Formula	Space group	System	Method	Result	measured
monoclinic FeNbSe₄	No. 8	(100)-plane biaxial strain: +0.5%	PBE+D3(BJ)	lattice constant a 12.61 angstrom; unit-cell edge length b 3.393 angstrom; lattice constant c 5.599 angstrom; density 6.514 g/cm^3; mean nearest-neighbour distance 2.441 angstrom; shortest bond length from Fe to its first coordination sphere 2.412 angstrom	-
tetragonal ferrous sulfide (FeS)	No. 129	(001)-plane biaxial strain: +1.6%	PBE+D3(BJ)	lattice constant a 3.636 angstrom; lattice constant c 4.764 angstrom; density 4.636 g/cm^3; mean nearest-neighbour distance 2.175 angstrom; shortest bond length from S to its first coordination sphere 2.175 angstrom; distance from S to its farthest first-shell neighbor 2.175 angstrom	unstrained FeS (mackinawite, P4/nmm): a = 3.674, c = 5.033 Å (listed as Fe(1+x)S), density 4.3 g/cm³ (natural mineral, minor Ni, calculated from X-ray cell)
orthorhombic ordered Ti₁.₅Zr₀.₅N	No. 38	pressurized to 15 GPa	DFT-r2SCAN	lattice constant a 3.039 angstrom; unit-cell edge length b 6.848 angstrom; lattice constant c 7.181 angstrom; density 5.841 g/cm^3; mean nearest-neighbour distance 2.063 angstrom; ⟨d⟩ from the Ti site to its 3 NNs 2.047 angstrom	-
tetragonal BaFCl	No. 129	(001)-plane biaxial strain: +1.5%	DFT-PBEsol	lattice constant a 4.406 angstrom; lattice constant c 7.037 angstrom; density 4.663 g/cm^3; mean nearest-neighbour distance 2.800 angstrom; shortest bond length from Ba to its first coordination sphere 2.629 angstrom; distance from Ba to its farthest first-shell neighbor 2.629 angstrom	unstrained BaFCl (tetragonal, P4/nmm): density 4.51 g/cm³ (291 K); unstrained BaFCl (PbFCl type, P4/nmm): a = 4.394 Å
monoclinic TaSbO₅	No. 10	(001)-plane biaxial strain: +0.8%	DFT-PBE	lattice constant a 6.876 angstrom; unit-cell edge length b 3.889 angstrom; lattice constant c 7.780 angstrom; density 6.389 g/cm^3; mean nearest-neighbour distance 1.951 angstrom; shortest bond length from O to its first coordination sphere 1.901 angstrom	-
NbW3S8	P-6m2	+2% uniaxial strain along [0001]	PBE+D3(BJ)	lattice constant a 3.186 angstrom; lattice constant c 24.57 angstrom; density 6.925 g/cm^3; mean nearest-neighbour distance 2.422 angstrom; shortest bond length from W to its first coordination sphere 2.415 angstrom; distance from W to its farthest first-shell neighbor 2.415 angstrom	-
alpha-tin	-	-	DFT-PBEsol	lattice constant a 6.523 angstrom; density 5.683 g/cm^3; mean nearest-neighbour distance 2.824 angstrom	a = 6.49 Å (grey, 293 K), density 5770 kg/m³ (grey, 298 K)
GeSc2Te4	I-4m2	-	DFT-PBE	lattice constant a 5.916 angstrom; lattice constant c 11.75 angstrom; density 5.434 g/cm^3; mean nearest-neighbour distance 2.916 angstrom	-